Compound	Symmetry	Case	Theory	Remark	Result
M'-YTaO4	P2/c	+3% biaxial strain in the (100) plane, other dimensions held	MACE-MPA-0 (machine-learned potential)	-	energy relative to the unstrained structure 17.59 meV per atom; ⟨σ_∥⟩ (tension positive) 6.605 GPa
ordered CdS0.5Se0.5	Pm	uniaxially strained by -1% along [100]	Stillinger-Weber (force field)	-	energy relative to the unstrained structure 0.747 meV per atom; axial stress under uniaxial loading (tensile positive) -0.917 GPa
Sb2S3	-	sheet, +4.8% uniaxial strain along a shortest lattice vector	DFT (LDA)	-	energy relative to the unstrained structure 13.48 meV per atom; uniaxial stress (tension positive) 3.453 N/m
CdMg4O5	I-4m2	-0.8% biaxial strain in the (001) plane	SCAN	-	energy relative to the unstrained structure 0.496 meV per atom; ⟨σ_∥⟩ (tension positive) -0.695 GPa
SnSi4C5	R3m	-0.75% biaxial strain in the (10-10) plane	PET-MAD-S 1.6 (machine-learned potential)	-	energy relative to the unstrained structure 1.921 meV per atom; ⟨σ_∥⟩ (tension positive) -3.629 GPa
L12 Ni3Fe	Pm-3m	+3% biaxial strain parallel to (001)	SevenNet-l3i5 (machine-learned potential)	-	energy relative to the unstrained structure 12.35 meV per atom; ⟨σ_∥⟩ (tension positive) 5.546 GPa
GeSi2N4	Cc	-2.4% uniaxial strain along [010], other dimensions held	DFT (PBE)	doubtful	energy relative to the unstrained structure 8.554 meV per atom
high quartz (SiO2)	-	+2% (10-10) biaxial strain, out-of-plane dimension fixed	rigid-ion Morse (force field)	-	energy relative to the unstrained structure 10.53 meV per atom; ⟨σ_∥⟩ (tension positive) 5.887 GPa
ordered Cd0.25Hg0.25Zn0.5Te	Cm	uniaxially strained by +1% along [010]	Stillinger-Weber (force field)	-	energy relative to the unstrained structure 0.549 meV per atom; axial stress under uniaxial loading (tensile positive) 0.577 GPa
ordered Sn0.2Ge0.8	I-4m2	sheared by +2.25% between the [100] and [001] axes	GFN1-xTB (tight binding)	-	energy relative to the unstrained structure 1.381 meV per atom; shearing stress (τ) 0.727 GPa
zinc-blende Si0.5Ge0.5	F-43m	+1.6% (110) biaxial strain, out-of-plane dimension fixed	GFN1-xTB (tight binding)	-	energy relative to the unstrained structure 6.337 meV per atom; ⟨σ_∥⟩ (tension positive) 2.619 GPa
SnCSi2O8	C2	-1.5% biaxial strain in the (001) plane	DFT (PBEsol)	doubtful: it includes the strain energy of another functional's geometry	energy relative to the unstrained structure -6.091 meV per atom
Al2 Cu1 Ir1	P6_3mc	+2.4% uniaxial deformation along [1-100], cell otherwise fixed	SevenNet-0 (machine-learned potential)	-	energy relative to the unstrained structure 4.880 meV per atom; axial stress under uniaxial loading (tensile positive) 4.403 GPa